Relaxed structures from a DFT study of these cases:
- GaCl3 adsorbed on a full inhibitor layer of aniline (bound by aniline + OH* → C6H6N* + H2O; 4.2 per nm²) on amorphous HfO2 with 6.7 OH per nm²
- the reaction [C6H6N]* + GaCl3 → Cl* + [C6H6N]GaCl2 at a full inhibitor layer of aniline (bound by aniline + OH* → C6H6N* + H2O; 4.2 per nm²) on amorphous HfO2 with 6.7 OH per nm²
- the reaction GaCl3 → GaCl2* + Cl* at a full inhibitor layer of aniline (bound by aniline + OH* → C6H6N* + H2O; 4.2 per nm²) on amorphous HfO2 with 6.7 OH per nm²
- the reaction O-H* + GaCl3 → O-GaCl2* + HCl at a full inhibitor layer of aniline (bound by aniline + OH* → C6H6N* + H2O; 4.2 per nm²) on amorphous HfO2 with 6.7 OH per nm²
- GaCl3 adsorbed on a full inhibitor layer of aniline (bound by aniline + OH* → C6H6N* + H2O; 4.2 per nm²), less one molecule per cell, on amorphous HfO2 with 6.7 OH per nm²
- the reaction GaCl3 → GaCl2* + Cl* at a full inhibitor layer of aniline (bound by aniline + OH* → C6H6N* + H2O; 4.2 per nm²), less one molecule per cell, on amorphous HfO2 with 6.7 OH per nm²
- the reaction O-H* + GaCl3 → O-GaCl2* + HCl at a full inhibitor layer of aniline (bound by aniline + OH* → C6H6N* + H2O; 4.2 per nm²), less one molecule per cell, on amorphous HfO2 with 6.7 OH per nm²
- the reaction [C6H6N]* + GaCl3 → Cl* + [C6H6N]GaCl2 at a full inhibitor layer of aniline (bound by aniline + OH* → C6H6N* + H2O; 4.2 per nm²), less one molecule per cell, on amorphous HfO2 with 6.7 OH per nm²

They can include metastable forms and reference structures, such as a clean host or a free molecule. Learned potentials proposed many of the starting structures, and made any amorphous part.

A slab (C30Cl3GaH39Hf28N5O58), relaxed in r2SCAN+rVV10 with the first 49 atoms held:
164
Lattice="11.0452 0 0 -0.3012 10.8186 0 0 0 32.5" pbc="T T F"
H 3.936 6.808 6
O 4.147 7.473 6.655
H 0.503 1.544 7.021
H 2.618 3.776 7.005
O 1.034 0.885 7.479
O 1.971 3.436 7.627
H 6.892 8.544 7.691
O 1.544 9.102 7.869
O 9.528 8.735 8.066
Hf 3.057 7.979 8.209
H 4.377 10.627 8.22
O 2.018 6.307 8.3
O 4.565 9.685 8.312
O 6.901 8.257 8.61
Hf -0.088 9.996 8.559
O 10.165 4.413 8.75
Hf 2.333 1.742 8.914
O 4.261 1.958 8.916
Hf 1.026 4.792 8.981
H 6.879 6.044 8.958
O 9.872 0.572 9.287
O 6.962 5.309 9.578
O 7.571 2.533 9.751
Hf 8.725 8.243 9.782
O 1.72 0.124 9.932
Hf 5.617 9.168 10.042
O 1.548 3.061 10.13
Hf 8.717 4.309 10.109
O 3.958 7.954 10.117
Hf 5.618 2.347 10.356
O 9.403 6.454 10.389
O 10.53 9.066 10.431
O 5.564 0.263 10.567
Hf 8.797 1.012 10.78
O 7.66 9.826 10.836
O 0.983 5.385 10.872
O 5.046 4.194 10.951
O 6.887 7.56 10.973
O 9.74 2.813 11.216
Hf 6.206 5.764 11.69
O 1.466 8.172 11.661
Hf 0.733 10.249 11.7
Hf -0.152 6.857 11.828
Hf 0.517 3.438 11.92
O 7.726 4.499 11.956
O 4.279 2.079 12.061
O 6.846 1.814 12.203
Hf 3.387 7.977 12.179
O 5.192 9.052 12.168
O 9.925 0.169 12.272
O 0.992 1.466 12.323
O 4.192 6.123 12.349
O 2.778 10.191 12.509
Hf 5.134 0.287 12.637
O 10.296 5.067 12.632
O 9.377 8.089 12.748
Hf 4.055 3.971 12.823
Hf 7.372 8.76 12.776
O 2.1 4.016 13.193
O 6.737 6.933 13.515
Hf 7.5 3.112 13.585
O 5.825 4.28 13.622
O 6.592 10.469 13.621
O 0.389 9.917 13.693
Hf 10.758 1.064 13.948
O 0.36 6.941 13.934
O -0.07 3.124 14.011
O 3.021 8.196 14.231
O 8.826 1.616 14.299
O 4.337 0.188 14.526
Hf 10.245 5.096 14.63
Hf 10.156 8.501 14.69
Hf 2.189 10.089 14.7
O 8.275 4.649 14.765
O 8.058 8.91 14.81
O 1.536 1.215 15.048
O 3.822 2.966 14.97
O 6.542 1.965 15.102
Hf 1.789 3.268 15.116
H 5.826 4.603 15.175
Hf 7.883 0.131 15.301
O 3.533 5.613 15.255
Hf 7.368 6.476 15.344
Hf 1.999 6.861 15.425
O 0.96 5.126 15.594
O 9.383 6.774 15.573
O 9.806 10.518 15.573
O 0.973 8.722 15.817
Hf 4.847 1.516 15.927
O 5.996 5.012 16.079
H 6.002 8.405 16.583
O 5.864 10.667 16.557
Cl 10.353 3.208 16.777
N 6.549 7.616 16.928
N 2.92 10.664 16.879
Hf 4.152 4.824 17.034
O 2.432 3.583 17.138
H 3.656 9.989 17.097
H 1.117 1.501 17.196
Ga 10.357 10.428 17.362
N 2.713 6.666 17.531
H 6.124 10.59 17.486
H 7.239 3.798 17.611
H 1.667 3.933 17.627
H 3.471 7.328 17.714
N 4.823 2.646 17.793
Cl 8.64 0.458 17.905
H 0.347 5.455 17.87
C 1.248 0.794 18.004
C 2.132 10.793 17.99
H 3.977 2.415 18.312
C 6.741 7.735 18.288
H 8.276 6.221 18.395
Cl 10.313 8.547 18.359
C 7.102 3.212 18.51
H 5.233 9.24 18.585
C 5.916 2.508 18.7
C 0.806 5.801 18.79
C 2.008 6.511 18.752
N 4.799 5.279 18.977
C 7.685 6.939 18.96
H 5.571 5.931 19.086
C 6.003 8.645 19.068
H 10.857 1.844 19.233
H 3.3 9.478 19.226
C 2.454 10.152 19.202
C 0.617 1.116 19.253
H 9.012 3.713 19.293
C 8.096 3.168 19.477
H 2.694 3.697 19.561
C 5.781 1.705 19.839
H 4.853 1.163 19.998
H 10.277 5.02 20.004
C 0.162 5.574 20
C 2.533 6.99 19.956
H 3.503 7.475 19.956
C 4.508 4.694 20.195
C 7.918 7.105 20.315
C 0.977 0.475 20.406
C 3.396 3.849 20.373
C 6.236 8.802 20.425
C 1.741 10.378 20.357
C 7.942 2.412 20.631
C 6.784 1.662 20.798
H 8.676 6.498 20.795
H 5.655 9.528 20.983
C 7.209 8.041 21.061
H 6.173 5.578 21.221
C 0.686 6.058 21.19
C 1.878 6.771 21.157
H 0.46 0.668 21.336
C 5.318 4.923 21.323
H 2.027 9.842 21.255
H 8.718 2.398 21.388
C 3.131 3.254 21.597
H 6.646 1.062 21.689
H 2.253 2.625 21.694
H 0.184 5.868 22.131
H 2.329 7.122 22.079
H 7.402 8.162 22.119
C 5.051 4.32 22.539
C 3.959 3.47 22.693
H 5.708 4.515 23.38
H 3.746 3.005 23.648

A slab (C30Cl3GaH39Hf28N5O58), relaxed in r2SCAN+rVV10 with the first 49 atoms held:
164
Lattice="11.0452 0 0 -0.3012 10.8186 0 0 0 32.5" pbc="T T F"
H 3.936 6.808 6
O 4.147 7.473 6.655
H 0.503 1.544 7.021
H 2.618 3.776 7.005
O 1.034 0.885 7.479
O 1.971 3.436 7.627
H 6.892 8.544 7.691
O 1.544 9.102 7.869
O 9.528 8.735 8.066
Hf 3.057 7.979 8.209
H 4.377 10.627 8.22
O 2.018 6.307 8.3
O 4.565 9.685 8.312
O 6.901 8.257 8.61
Hf -0.088 9.996 8.559
O 10.165 4.413 8.75
Hf 2.333 1.742 8.914
O 4.261 1.958 8.916
Hf 1.026 4.792 8.981
H 6.879 6.044 8.958
O 9.872 0.572 9.287
O 6.962 5.309 9.578
O 7.571 2.533 9.751
Hf 8.725 8.243 9.782
O 1.72 0.124 9.932
Hf 5.617 9.168 10.042
O 1.548 3.061 10.13
Hf 8.717 4.309 10.109
O 3.958 7.954 10.117
Hf 5.618 2.347 10.356
O 9.403 6.454 10.389
O 10.53 9.066 10.431
O 5.564 0.263 10.567
Hf 8.797 1.012 10.78
O 7.66 9.826 10.836
O 0.983 5.385 10.872
O 5.046 4.194 10.951
O 6.887 7.56 10.973
O 9.74 2.813 11.216
Hf 6.206 5.764 11.69
O 1.466 8.172 11.661
Hf 0.733 10.249 11.7
Hf -0.152 6.857 11.828
Hf 0.517 3.438 11.92
O 7.726 4.499 11.956
O 4.279 2.079 12.061
O 6.846 1.814 12.203
Hf 3.387 7.977 12.179
O 5.192 9.052 12.168
O 9.966 0.189 12.258
O 1.005 1.495 12.349
O 4.173 6.124 12.355
O 10.275 5.036 12.58
O 2.789 10.182 12.56
Hf 5.165 0.298 12.652
Hf 4.047 3.948 12.813
O 9.392 8.113 12.794
Hf 7.369 8.687 12.763
O 2.074 4.044 13.163
O 6.738 6.887 13.478
O 6.703 10.458 13.52
Hf 7.47 3.154 13.574
O 5.798 4.337 13.627
O 0.433 9.916 13.723
O 0.37 6.875 13.898
Hf 10.766 1.069 13.979
O -0.056 3.149 14.186
O 8.843 1.754 14.305
O 3.002 8.094 14.263
O 4.454 0.046 14.559
Hf 10.228 5.144 14.558
Hf 10.134 8.617 14.745
O 3.857 2.811 14.806
O 8.279 4.702 14.819
Hf 2.226 10.091 14.772
O 6.484 1.899 14.943
O 7.916 8.74 14.891
H 5.681 4.973 15.031
O 1.571 1.227 15.076
Hf 1.868 3.332 15.096
Hf 7.893 0.156 15.189
O 3.223 5.235 15.24
Hf 7.477 6.662 15.395
Hf 1.871 6.829 15.363
O 9.611 10.539 15.361
O 9.493 6.821 15.583
O 0.764 5.025 15.767
O 0.942 8.631 15.838
Hf 4.854 1.496 15.929
O 5.789 5.408 15.95
H 7.532 3.506 16.582
O 6.504 0.164 16.727
N 3.121 10.686 16.847
Hf 4.104 4.901 16.996
H 3.875 10.034 17.076
H 0.887 0.629 17.22
O 2.545 3.499 17.154
N 6.964 7.382 17.294
N 2.834 6.755 17.388
H 3.537 7.497 17.445
H 9.447 8.36 17.382
H 6.286 10.436 17.531
C 7.572 3.333 17.646
N 5.141 2.951 17.674
H 9.672 3.743 17.758
H 6.18 6.936 17.755
H 2.245 2.909 17.863
H 0.64 5.331 17.99
C 8.735 8.889 18.006
C 2.844 0.333 18.05
C 1.514 0.768 18.091
C 7.422 8.406 18.1
C 6.406 3.018 18.342
C 8.779 3.476 18.32
H 4.476 2.629 18.381
C 1.925 6.99 18.463
C 0.792 6.187 18.634
H 10.213 10.23 18.734
C 9.179 9.923 18.813
C 6.583 9.003 19.065
H 4.643 0.102 19.218
C 3.614 0.458 19.219
C 1.003 1.373 19.237
H -0.029 1.707 19.238
H 5.583 8.604 19.212
H 3.01 8.68 19.218
Cl 4.861 5.635 19.323
C 2.116 8.075 19.316
C -0.153 6.518 19.598
C 6.484 2.822 19.723
C 8.848 3.304 19.698
H 9.999 5.911 19.692
C 8.341 10.512 19.752
C 7.043 10.029 19.883
H 9.784 3.436 20.23
H 5.582 2.607 20.286
C 1.178 8.391 20.289
H 8.999 0.493 20.387
C 3.087 1.035 20.367
C 1.782 1.521 20.378
C 7.691 2.969 20.391
C 0.027 7.622 20.424
H 6.381 10.441 20.638
H 1.355 9.242 20.935
H 10.322 7.883 21.16
H 3.696 1.112 21.261
H 1.377 1.984 21.267
H 7.717 2.841 21.466
H 1.856 6.186 21.471
Ga 4.256 6.117 21.756
Cl 4.494 8.256 21.8
N 2.528 5.547 21.878
H -0.055 5.091 21.997
C 0.539 4.33 22.489
C 1.94 4.457 22.495
Cl 5.899 5.075 22.641
H 9.881 3.206 23.117
C -0.081 3.265 23.125
C 2.687 3.471 23.158
H 3.767 3.55 23.191
C 0.666 2.291 23.78
C 2.053 2.411 23.79
H 0.18 1.464 24.281
H 2.654 1.669 24.302

A slab (C24ClH33Hf28N4O58), relaxed in r2SCAN+rVV10 with the first 49 atoms held:
148
Lattice="11.0452 0 0 -0.3012 10.8186 0 0 0 32.5" pbc="T T F"
H 3.936 6.808 6
O 4.147 7.473 6.655
H 0.503 1.544 7.021
H 2.618 3.776 7.005
O 1.034 0.885 7.479
O 1.971 3.436 7.627
H 6.892 8.544 7.691
O 1.544 9.102 7.869
O 9.528 8.735 8.066
Hf 3.057 7.979 8.209
H 4.377 10.627 8.22
O 2.018 6.307 8.3
O 4.565 9.685 8.312
O 6.901 8.257 8.61
Hf -0.088 9.996 8.559
O 10.165 4.413 8.75
Hf 2.333 1.742 8.914
O 4.261 1.958 8.916
Hf 1.026 4.792 8.981
H 6.879 6.044 8.958
O 9.872 0.572 9.287
O 6.962 5.309 9.578
O 7.571 2.533 9.751
Hf 8.725 8.243 9.782
O 1.72 0.124 9.932
Hf 5.617 9.168 10.042
O 1.548 3.061 10.13
Hf 8.717 4.309 10.109
O 3.958 7.954 10.117
Hf 5.618 2.347 10.356
O 9.403 6.454 10.389
O 10.53 9.066 10.431
O 5.564 0.263 10.567
Hf 8.797 1.012 10.78
O 7.66 9.826 10.836
O 0.983 5.385 10.872
O 5.046 4.194 10.951
O 6.887 7.56 10.973
O 9.74 2.813 11.216
Hf 6.206 5.764 11.69
O 1.466 8.172 11.661
Hf 0.733 10.249 11.7
Hf -0.152 6.857 11.828
Hf 0.517 3.438 11.92
O 7.726 4.499 11.956
O 4.279 2.079 12.061
O 6.846 1.814 12.203
Hf 3.387 7.977 12.179
O 5.192 9.052 12.168
O 9.967 0.19 12.258
O 1.006 1.496 12.351
O 4.175 6.124 12.353
Hf 5.16 0.295 12.65
O 10.276 5.035 12.58
O 2.789 10.184 12.559
Hf 4.046 3.952 12.813
O 9.392 8.113 12.795
Hf 7.37 8.686 12.763
O 2.073 4.042 13.16
O 6.742 6.886 13.478
O 6.702 10.457 13.516
Hf 7.475 3.155 13.57
O 5.802 4.335 13.619
O 0.434 9.919 13.723
O 0.37 6.872 13.898
Hf 10.77 1.07 13.982
O -0.054 3.15 14.188
O 8.846 1.753 14.302
O 3.003 8.1 14.261
O 4.453 0.039 14.564
Hf 10.232 5.144 14.559
Hf 10.139 8.615 14.747
O 3.864 2.815 14.803
O 8.284 4.701 14.821
Hf 2.222 10.084 14.775
O 6.491 1.901 14.949
O 7.917 8.741 14.896
H 5.687 4.972 15.013
O 1.571 1.229 15.085
Hf 1.872 3.339 15.097
Hf 7.896 0.153 15.183
O 3.224 5.24 15.225
Hf 7.481 6.658 15.396
Hf 1.884 6.817 15.36
O 9.613 10.539 15.368
O 9.497 6.822 15.587
O 0.761 5.021 15.78
O 0.941 8.635 15.833
Hf 4.855 1.497 15.916
O 5.801 5.402 15.934
H 7.563 3.479 16.595
O 6.512 0.148 16.724
N 3.113 10.687 16.862
Hf 4.134 4.892 17.004
O 2.57 3.478 17.146
H 3.878 10.047 17.087
H 0.875 0.615 17.258
N 6.973 7.359 17.308
N 2.826 6.769 17.367
H 3.551 7.49 17.407
H 9.462 8.306 17.441
H 6.294 10.41 17.518
N 5.167 2.917 17.667
C 7.593 3.313 17.66
H 9.687 3.743 17.796
H 6.186 6.903 17.757
H 2.23 2.941 17.877
H 0.617 5.409 18
C 2.843 0.325 18.067
C 1.51 0.753 18.124
C 7.428 8.368 18.13
C 8.75 8.834 18.064
C 6.419 2.996 18.344
C 8.79 3.471 18.348
H 4.49 2.622 18.373
C 1.982 6.994 18.49
C 0.838 6.215 18.688
H 10.233 10.148 18.829
C 9.193 9.856 18.886
C 6.578 8.971 19.086
H 4.657 0.121 19.213
C 3.623 0.457 19.229
Cl 4.846 5.621 19.22
H 5.571 8.58 19.205
C 1.006 1.35 19.276
H -0.029 1.677 19.285
H 3.149 8.624 19.25
C 2.253 8.028 19.384
C 6.484 2.814 19.729
C 8.842 3.314 19.728
C -0.03 6.505 19.734
H 10.111 5.918 19.849
C 8.343 10.458 19.807
C 7.035 9.994 19.909
H 5.573 2.596 20.277
H 9.771 3.464 20.267
H 8.995 0.441 20.443
C 3.105 1.03 20.382
C 1.797 1.506 20.409
C 7.68 2.976 20.411
C 1.388 8.308 20.431
C 0.235 7.553 20.608
H 6.364 10.43 20.642
H 1.615 9.13 21.101
H 3.732 1.117 21.263
H 1.399 1.972 21.301
H 10.587 7.786 21.407
H 7.698 2.854 21.488

A slab (C24Cl3GaH34Hf28N4O59), relaxed in r2SCAN+rVV10 with the first 49 atoms held:
153
Lattice="11.0452 0 0 -0.3012 10.8186 0 0 0 30" pbc="T T F"
H 3.936 6.808 6
O 4.147 7.473 6.655
H 0.503 1.544 7.021
H 2.618 3.776 7.005
O 1.034 0.885 7.479
O 1.971 3.436 7.627
H 6.892 8.544 7.691
O 1.544 9.102 7.87
O 9.528 8.735 8.066
Hf 3.057 7.979 8.209
H 4.377 10.627 8.22
O 2.018 6.307 8.3
O 4.565 9.685 8.312
O 6.901 8.257 8.61
Hf -0.088 9.996 8.559
O 10.165 4.413 8.75
Hf 2.333 1.742 8.914
O 4.261 1.958 8.916
Hf 1.026 4.792 8.981
H 6.879 6.044 8.958
O 9.872 0.572 9.287
O 6.962 5.309 9.578
O 7.571 2.533 9.751
Hf 8.725 8.243 9.782
O 1.72 0.124 9.932
Hf 5.617 9.168 10.042
O 1.548 3.061 10.13
Hf 8.717 4.309 10.109
O 3.958 7.954 10.117
Hf 5.618 2.347 10.356
O 9.403 6.454 10.389
O 10.53 9.066 10.431
O 5.564 0.263 10.567
Hf 8.797 1.012 10.78
O 7.66 9.826 10.836
O 0.983 5.385 10.872
O 5.046 4.194 10.951
O 6.887 7.56 10.973
O 9.74 2.813 11.216
Hf 6.206 5.764 11.69
O 1.466 8.172 11.661
Hf 0.733 10.249 11.7
Hf -0.152 6.857 11.828
Hf 0.517 3.438 11.92
O 7.726 4.499 11.956
O 4.279 2.079 12.061
O 6.846 1.814 12.203
Hf 3.387 7.977 12.179
O 5.192 9.052 12.168
O 9.958 0.18 12.265
O 0.994 1.487 12.344
O 4.177 6.124 12.344
O 2.791 10.187 12.548
Hf 5.153 0.296 12.644
O 10.281 5.035 12.588
Hf 4.045 3.966 12.818
O 9.402 8.105 12.801
Hf 7.377 8.692 12.758
O 2.075 3.997 13.15
O 6.75 6.888 13.474
O 6.696 10.456 13.513
Hf 7.481 3.148 13.571
O 5.81 4.334 13.612
O 0.436 9.909 13.727
O 0.39 6.856 13.903
Hf 10.774 1.063 13.981
O -0.059 3.145 14.194
O 8.851 1.749 14.294
O 3.001 8.117 14.255
O 4.452 0.062 14.555
Hf 10.243 5.135 14.571
O 8.294 4.695 14.825
Hf 10.144 8.618 14.755
Hf 2.234 10.086 14.774
O 3.881 2.85 14.881
H 5.733 4.963 14.949
O 7.931 8.748 14.884
O 6.497 1.907 14.962
O 1.58 1.224 15.062
Hf 1.868 3.327 15.102
O 3.24 5.275 15.094
Hf 7.898 0.159 15.171
Hf 7.491 6.664 15.38
Hf 1.885 6.818 15.353
O 9.615 10.539 15.382
O 9.504 6.822 15.593
O 0.768 5.009 15.803
Hf 4.862 1.479 15.947
O 5.83 5.399 15.88
O 0.948 8.617 15.853
O 6.538 0.161 16.73
H 7.557 3.521 16.691
N 3.12 10.657 16.84
Hf 4.133 4.892 16.884
H 3.847 9.968 17.049
O 2.585 3.441 17.119
H 0.846 0.503 17.221
O 2.8 6.546 17.247
N 6.936 7.391 17.276
H 6.323 10.414 17.521
H 6.003 7.125 17.57
H 9.505 8.009 17.642
N 5.135 2.927 17.674
C 7.556 3.326 17.754
H 1.972 3.596 17.857
H 9.642 3.765 17.977
H 2.233 6.441 18.028
C 2.805 0.225 18.058
C 1.464 0.618 18.102
C 7.437 8.336 18.143
C 8.815 8.606 18.227
H 4.41 2.657 18.342
C 6.36 2.98 18.392
C 8.729 3.466 18.485
N 4.876 5.578 18.809
H 5.734 5.028 18.891
H 5.52 8.846 18.99
C 6.585 9.065 19.003
C 9.306 9.544 19.12
H 4.604 0.015 19.224
C 3.562 0.324 19.236
H 10.376 9.703 19.175
C 0.928 1.165 19.262
H 10.934 1.476 19.263
Cl 1.134 5.096 19.443
H 3.063 7.53 19.417
C 6.379 2.765 19.776
C 8.742 3.258 19.861
C 4.823 6.352 19.909
C 7.089 10.007 19.893
C 8.453 10.264 19.953
C 3.707 7.214 20.233
H 5.451 2.532 20.289
C 3.013 0.854 20.397
C 1.696 1.299 20.413
H 9.656 3.394 20.426
C 7.559 2.899 20.497
H 6.406 10.542 20.544
H 9.147 0.179 20.645
H 6.722 5.647 20.645
C 5.897 6.325 20.84
Ga 2.303 5.88 21.177
H 3.623 0.939 21.29
H 1.28 1.743 21.309
C 3.841 8.148 21.322
H 3.04 8.86 21.473
H 7.544 2.742 21.57
C 5.931 7.158 21.924
Cl 3.315 4.261 22.175
C 4.905 8.096 22.173
Cl 0.9 6.981 22.384
H 6.786 7.116 22.589
H 4.971 8.766 23.02

A slab (C24Cl3GaH34Hf28N4O59), relaxed in r2SCAN+rVV10 with the first 49 atoms held:
153
Lattice="11.0452 0 0 -0.3012 10.8186 0 0 0 30" pbc="T T F"
H 3.936 6.808 6
O 4.147 7.473 6.655
H 0.503 1.544 7.021
H 2.618 3.776 7.005
O 1.034 0.885 7.479
O 1.971 3.436 7.627
H 6.892 8.544 7.691
O 1.544 9.102 7.87
O 9.528 8.735 8.066
Hf 3.057 7.979 8.209
H 4.377 10.627 8.22
O 2.018 6.307 8.3
O 4.565 9.685 8.312
O 6.901 8.257 8.61
Hf -0.088 9.996 8.559
O 10.165 4.413 8.75
Hf 2.333 1.742 8.914
O 4.261 1.958 8.916
Hf 1.026 4.792 8.981
H 6.879 6.044 8.958
O 9.872 0.572 9.287
O 6.962 5.309 9.578
O 7.571 2.533 9.751
Hf 8.725 8.243 9.782
O 1.72 0.124 9.932
Hf 5.617 9.168 10.042
O 1.548 3.061 10.13
Hf 8.717 4.309 10.109
O 3.958 7.954 10.117
Hf 5.618 2.347 10.356
O 9.403 6.454 10.389
O 10.53 9.066 10.431
O 5.564 0.263 10.567
Hf 8.797 1.012 10.78
O 7.66 9.826 10.836
O 0.983 5.385 10.872
O 5.046 4.194 10.951
O 6.887 7.56 10.973
O 9.74 2.813 11.216
Hf 6.206 5.764 11.69
O 1.466 8.172 11.661
Hf 0.733 10.249 11.7
Hf -0.152 6.857 11.828
Hf 0.517 3.438 11.92
O 7.726 4.499 11.956
O 4.279 2.079 12.061
O 6.846 1.814 12.203
Hf 3.387 7.977 12.179
O 5.192 9.052 12.168
O 9.964 0.184 12.264
O 4.179 6.127 12.347
O 0.998 1.491 12.351
Hf 5.151 0.295 12.647
O 10.286 5.037 12.596
O 2.789 10.195 12.558
Hf 4.043 3.961 12.816
O 9.4 8.107 12.803
Hf 7.375 8.69 12.761
O 2.07 4.016 13.137
O 6.749 6.889 13.476
O 6.694 10.457 13.517
Hf 7.494 3.157 13.561
O 5.816 4.332 13.599
O 0.435 9.907 13.725
O 0.39 6.868 13.911
Hf 10.781 1.069 13.988
O -0.049 3.152 14.212
O 2.992 8.114 14.239
O 8.853 1.746 14.292
O 4.45 0.041 14.578
Hf 10.251 5.146 14.582
O 3.881 2.827 14.802
O 8.301 4.701 14.819
Hf 10.145 8.612 14.757
Hf 2.224 10.084 14.763
O 7.931 8.749 14.89
O 6.503 1.919 14.957
H 5.728 4.946 14.952
O 1.586 1.217 15.072
Hf 1.88 3.358 15.101
O 3.198 5.234 15.128
Hf 7.904 0.151 15.174
Hf 7.484 6.656 15.387
Hf 1.909 6.82 15.369
O 9.62 10.537 15.386
O 9.5 6.827 15.603
O 0.767 5.029 15.831
Hf 4.87 1.515 15.905
O 5.838 5.379 15.878
O 0.961 8.634 15.86
O 6.526 0.136 16.717
H 7.58 3.531 16.689
Hf 4.168 4.895 16.937
N 3.1 10.658 16.9
O 2.625 3.402 17.093
O 3.029 6.714 17.144
H 3.917 10.072 17.093
H 0.903 0.682 17.206
N 6.913 7.35 17.29
H 6.327 10.413 17.521
N 5.158 2.883 17.648
H 5.994 7.055 17.605
C 7.577 3.291 17.743
H 9.482 7.954 17.663
H 2.029 3.515 17.86
H 9.662 3.72 17.999
H 2.992 7.193 17.982
C 2.79 0.144 18.094
C 1.455 0.61 18.133
C 7.417 8.284 18.168
H 4.428 2.654 18.324
C 8.795 8.543 18.259
C 6.384 2.919 18.367
C 8.745 3.4 18.486
N 4.641 5.436 18.896
H 5.508 8.751 19.044
C 6.567 8.997 19.043
H 5.488 4.914 19.128
C 9.288 9.449 19.183
C 3.492 0.018 19.322
C 0.851 0.898 19.33
H 10.857 1.208 19.339
H 10.361 9.577 19.251
H 4.216 10.481 19.306
H 2.292 6.612 19.55
Cl 1.044 4.194 19.594
C 6.393 2.64 19.737
C 8.746 3.143 19.853
C 4.395 6.305 19.951
C 7.073 9.914 19.955
C 8.44 10.158 20.029
C 3.143 6.914 20.148
H 5.466 2.367 20.23
H 9.646 3.267 20.437
C 2.891 0.307 20.517
C 7.565 2.755 20.471
C 1.554 0.793 20.562
H 6.394 10.431 20.625
H 9.132 0.05 20.748
H 6.377 6.111 20.762
C 5.407 6.582 20.888
C 2.935 7.787 21.211
Ga 1.636 2.884 21.257
H 1.949 8.217 21.348
H 3.438 0.166 21.44
H 0.977 0.611 21.469
H 7.55 2.557 21.537
C 5.187 7.445 21.946
Cl 3.61 3.329 21.969
C 3.952 8.068 22.112
H 5.989 7.634 22.65
Cl 0.095 2.914 22.766
H 3.779 8.728 22.953

A slab (C24H34Hf28N4O59), relaxed in r2SCAN+rVV10 with the first 49 atoms held:
149
Lattice="11.0452 0 0 -0.3012 10.8186 0 0 0 30" pbc="T T F"
H 3.936 6.808 6
O 4.147 7.473 6.655
H 0.503 1.544 7.021
H 2.618 3.776 7.005
O 1.034 0.885 7.479
O 1.971 3.436 7.627
H 6.892 8.544 7.691
O 1.544 9.102 7.87
O 9.528 8.735 8.066
Hf 3.057 7.979 8.209
H 4.377 10.627 8.22
O 2.018 6.307 8.3
O 4.565 9.685 8.312
O 6.901 8.257 8.61
Hf -0.088 9.996 8.559
O 10.165 4.413 8.75
Hf 2.333 1.742 8.914
O 4.261 1.958 8.916
Hf 1.026 4.792 8.981
H 6.879 6.044 8.958
O 9.872 0.572 9.287
O 6.962 5.309 9.578
O 7.571 2.533 9.751
Hf 8.725 8.243 9.782
O 1.72 0.124 9.932
Hf 5.617 9.168 10.042
O 1.548 3.061 10.13
Hf 8.717 4.309 10.109
O 3.958 7.954 10.117
Hf 5.618 2.347 10.356
O 9.403 6.454 10.389
O 10.53 9.066 10.431
O 5.564 0.263 10.567
Hf 8.797 1.012 10.78
O 7.66 9.826 10.836
O 0.983 5.385 10.872
O 5.046 4.194 10.951
O 6.887 7.56 10.973
O 9.74 2.813 11.216
Hf 6.206 5.764 11.69
O 1.466 8.172 11.661
Hf 0.733 10.249 11.7
Hf -0.152 6.857 11.828
Hf 0.517 3.438 11.92
O 7.726 4.499 11.956
O 4.279 2.079 12.061
O 6.846 1.814 12.203
Hf 3.387 7.977 12.179
O 5.192 9.052 12.168
O 9.968 0.187 12.261
O 1.002 1.494 12.353
O 4.179 6.127 12.354
Hf 5.154 0.296 12.647
O 10.282 5.037 12.59
O 2.791 10.193 12.554
Hf 4.045 3.952 12.818
O 9.396 8.11 12.801
Hf 7.371 8.689 12.762
O 2.07 4.03 13.144
O 6.749 6.885 13.477
O 6.7 10.459 13.514
Hf 7.481 3.154 13.567
O 5.809 4.335 13.616
O 0.438 9.912 13.728
O 0.384 6.871 13.904
Hf 10.778 1.071 13.986
O -0.049 3.156 14.207
O 2.988 8.112 14.241
O 8.852 1.755 14.301
O 4.46 0.04 14.565
Hf 10.244 5.15 14.574
Hf 10.14 8.616 14.749
O 3.871 2.809 14.787
O 8.293 4.703 14.823
Hf 2.229 10.092 14.773
O 7.918 8.743 14.895
O 6.498 1.91 14.96
H 5.718 4.948 14.99
O 1.577 1.227 15.081
Hf 1.875 3.358 15.098
Hf 7.896 0.157 15.178
O 3.183 5.208 15.18
Hf 7.481 6.656 15.388
Hf 1.896 6.828 15.367
O 9.613 10.537 15.37
O 9.495 6.829 15.597
O 0.753 5.039 15.825
Hf 4.85 1.503 15.918
O 5.828 5.389 15.912
O 0.948 8.624 15.863
H 7.614 3.47 16.643
O 6.521 0.16 16.725
N 3.124 10.677 16.854
Hf 4.148 4.906 16.968
H 3.868 9.998 17.035
O 2.606 3.437 17.118
O 3.044 6.757 17.13
H 0.964 0.823 17.266
N 6.946 7.345 17.318
H 9.443 8.279 17.448
H 6.283 10.414 17.515
N 5.192 2.922 17.663
C 7.611 3.345 17.716
H 6.055 7.01 17.672
H 2.242 2.954 17.872
H 9.694 3.804 17.908
H 2.94 7.223 17.969
C 2.852 0.219 18.091
C 7.405 8.355 18.131
C 8.735 8.81 18.073
C 1.569 0.782 18.163
H 4.493 2.653 18.357
C 6.417 3.035 18.372
C 8.782 3.539 18.438
H 10.211 10.157 18.8
C 9.175 9.852 18.873
N 4.479 5.419 18.982
C 6.555 8.989 19.065
H 5.539 8.619 19.173
C 3.585 0.108 19.283
H 5.372 5.043 19.3
H 1.907 6.061 19.321
H 4.27 10.476 19.255
C 1.079 1.277 19.369
H 0.083 1.708 19.392
C 6.438 2.901 19.767
C 8.792 3.429 19.824
C 8.319 10.483 19.77
C 7.009 10.027 19.871
C 3.959 6.247 19.966
C 2.585 6.554 20.011
H 5.517 2.656 20.288
H 8.967 0.487 20.382
H 9.701 3.608 20.386
C 3.081 0.586 20.484
C 1.831 1.194 20.536
C 7.612 3.1 20.482
H 6.328 10.487 20.579
H 5.841 6.575 20.954
C 4.781 6.807 20.961
C 2.077 7.426 20.967
H 1.016 7.649 20.967
H 3.675 0.48 21.386
H 1.442 1.578 21.471
H 7.599 3.003 21.561
C 4.261 7.658 21.923
C 2.908 7.989 21.927
H 4.923 8.072 22.675
H 2.506 8.661 22.674
